1. Al2C (P-3m1): MS0 density of states within about 0.2 eV of the Fermi energy 0.298 states/eV per atom
2. Y4N3 (I4/mmm): PBEsol phonon-limited basal-plane resistivity at 300 K 20.32 μΩ-cm, c-axis electron-phonon resistivity at 300 K 34.94 μΩ-cm, electron-phonon interaction constant lambda 0.298, electronic mean free path ℓ at 300 K 8.676 nm
3. HfSeH2 (Pmn2_1), [100] axis strained by +2%, remaining dimensions unchanged: r2SCAN+SOC calculated band-gap energy 0.3 eV
4. LuGeBi (Cmcm): r²SCAN lowest zone-center optical phonon frequency (negative if imaginary) 49.30 cm⁻¹
5. Cu2HfSe3 (P2_1/m): PET-OMat-S (machine-learned potential) polycrystalline shear modulus in the Voigt-Reuss-Hill approximation 22.15 GPa, E_Hill 56.56 GPa, Poisson's ratio (Hill) 0.277, longitudinal wave speed cL in a polycrystal 3.213 km/s, aggregate shear-wave velocity VS 1.785 km/s, Debye temperature from elastic wave velocities 212.5 K
6. Hf4C2AsTe (P-6m2): PBEsol (remark: without LO-TO splitting) highest Γ-point phonon frequency 550 cm⁻¹
7. ZrSn2S2Se4 (C2/m), under an applied pressure of 2 GPa: PET-OMAD-S+D3(BJ) (machine-learned potential) lowest zone-center optical phonon frequency (negative if imaginary) 51.74 cm⁻¹
8. BaAgCu (P-6m2): r2SCAN+D3(BJ)-ATM ρ0λ within the basal plane 18.75 10⁻¹⁶ Ω m², (ρλ)_c 30.07 10⁻¹⁶ Ω m²
9. Al2CS (P-4m2): PBEsol me* 0.26 m0
10. Li2BaTiO4 (I-42m), uniaxial strain ε = +0.75% along [001]: PBEsol calculated direct band gap 4.645 eV
11. Mg2C3 (C2/m), uniaxial strain ε = +1.2% along [001]: r2SCAN+D4 strain energy per atom 0.391 meV atom⁻¹, uniaxial tensile stress (negative in compression) 0.980 GPa
12. Ca6Si2O (Fm-3m): SG4 polycrystalline shear modulus in the Voigt-Reuss-Hill approximation 40.99 GPa, E_Hill 95.22 GPa, c11 95.54 GPa, c12 22.54 GPa, c44 44.29 GPa, Poisson's ratio (Hill) 0.162